## ReCrW2B4 (#25), without spin polarization
r²SCAN results
ΔHf: -0.32 eV/atom

## Zn2Lu2Cs3Cl13 (#5)
r2SCAN+rVV10 results
ΔHf: -2.23 eV/atom

## KInSn2Se6 (P1)
r2SCAN+rVV10 results
ΔHf: -0.68 eV/atom

## CrMnRbS2 (#119)
r²SCAN results
ΔHf: -1.10 eV/atom